Computed values

## GaAlGe (F-43m), (110)-oriented surface, film thickness 4.4 Å
r2SCAN results
mean NN distance: 2.621 Å
vertical distance between the film's topmost and bottommost nuclei: 2.403 Å
smallest interatomic separation: 2.605 Å